First-principles data

Calculations on orthorhombic NaLi2Se3S6 (space group Imm2, No. 44) with r2SCAN+D3(BJ)-ATM yield a density of states within about 0.4 eV of the Fermi level of 0.194 states/eV per atom.
Calculations on La3SbBiAs (space group C2/c) with hybrid DFT (HSE06) yield a density of states within about 0.4 eV of the Fermi level of 0.098 states/eV per atom and an energy of mixing from La3SbAs2 and La3SbBi2 in the Immm structure of 16.40 meV/atom.
With r2SCAN+rVV10, we obtain for L12 CrPd3 a density of states within about 0.4 eV of the Fermi level of 1.093 states/eV per atom and a largest spin moment on one atom of 3.536 μB.
Calculations on tetragonal Sr4Ir4AlCdSi2 (space group I4mm, No. 107) with DFT-PBEsol yield a density of states within about 0.4 eV of the Fermi level of 0.423 states/eV per atom, a shear modulus (Hill average) of 35.76 GPa, a Young's modulus (Hill average) of 86.36 GPa, an elastic constant C11 of 155.3 GPa, an elastic constant C12 of 36.14 GPa and an elastic constant C13 of 22.74 GPa.